DFT results

Calculations on a V_O-V_O pair in α-quartz GeO2 (P3_121, No. 152) (charge 0) with DFT-r2SCAN (remark: such values missed their lab check) yield an initial-state Ge 2p core-level binding energy shift relative to the pristine crystal for an atom 3.0 Å from the defect center of 0.15 eV, an initial-state O 1s core-level binding energy shift relative to the pristine crystal for an atom 3.0 Å from the defect center of -0.21 eV, an initial-state O 1s core-level binding energy shift relative to the pristine crystal for an atom 3.1 Å from the defect center of 0.10 eV, an initial-state O 1s core-level binding energy shift relative to the pristine crystal for an atom 3.2 Å from the defect center of -0.03 eV, an initial-state O 1s core-level binding energy shift relative to the pristine crystal for an atom 3.5 Å from the defect center of 0.07 eV and an initial-state O 1s core-level binding energy shift relative to the pristine crystal for an atom 3.6 Å from the defect center of 0.03 eV.